Li2PbNb2O7 (I4/mmm, no. 139); DFT-PBEsol; hole conductivity effective mass (directional harmonic mean): 1.021 mₑ
ordered In0.5Al0.5As0.5P0.5 (Pmm2, no. 25); DFT-PBEsol; hole conductivity effective mass (directional harmonic mean): 0.179 mₑ
defect chalcopyrite cadmium gallium selenide, under biaxial strain of -3% in the (001) plane; DFT-r2SCAN; hole conductivity effective mass (directional harmonic mean): 0.332 mₑ; ΔE vs. the undeformed cell: 7.336 meV per atom; mean biaxial stress (tension positive): -1.480 GPa
ordered Sn0.5Si4.5C (P3, no. 143); GLLB-SC; hole conductivity effective mass (directional harmonic mean): 0.344 mₑ
ordered Zr0.5Ti0.5O2 (P-4m2, no. 115), pressurized to 20 GPa; DFT-PBEsol; hole conductivity effective mass (directional harmonic mean): 1.181 mₑ
La2YAlO6 (P-6m2, no. 187); SCAN (remark: doubtful); hole conductivity effective mass (directional harmonic mean): 2.335 mₑ
Ga2AlN3 (P3m1, no. 156); DFT-PBEsol; hole conductivity effective mass (directional harmonic mean): 0.611 mₑ
ordered CdSe0.5S0.5 (P-4m2, no. 115), under uniaxial strain of +2% in the [100] direction, other dimensions fixed; PBE+D3(BJ); hole conductivity effective mass (directional harmonic mean): 0.219 mₑ
MnNiF4 (Cmmm), +2% biaxial strain in the (001) plane, other dimensions held; DFT-PBEsol (remark: doubtful); hole conductivity effective mass (directional harmonic mean): 2.993 mₑ
β-copper mercury iodide (I-42m, no. 121); DFT (LDA) (remark: doubtful: the gap is so narrow that the bands may be inverted); hole conductivity effective mass (directional harmonic mean): 0.308 mₑ
Cs2HfS3 (P21/m, no. 11), under uniaxial strain of -1.5% in the [001] direction; GLLB-SC (remark: doubtful); hole conductivity effective mass (directional harmonic mean): 0.979 mₑ
cadmium sulphide (P63mc, no. 186); DFT-r2SCAN; hole conductivity effective mass (directional harmonic mean): 0.379 mₑ; vs lab value: CdS (wurtzite, P63mc): hole mass 0.8 m_e
ordered W0.5Mo0.5S2, free-standing 2D crystal, uniaxial Δa/a0 = -0.75%, with a the shortest lattice vector; DFT-PBE; hole conductivity effective mass (directional harmonic mean): 0.496 mₑ; ΔE vs. the undeformed cell: 0.752 meV per atom; uniaxial stress (tension positive): -1.009 N/m
MgZn3O4 (Pmm2), +1.6% uniaxial strain along [100]; DFT-PBEsol (remark: doubtful); hole conductivity effective mass (directional harmonic mean): 0.618 mₑ
zinc metastannate (C2/m, no. 12); DFT-PBE (remark: doubtful); hole conductivity effective mass (directional harmonic mean): 3.106 mₑ
LiGeTaO5 (C2/c), +2.4% uniaxial strain along [010]; DFT-PBE (remark: doubtful); hole conductivity effective mass (directional harmonic mean): 3.528 mₑ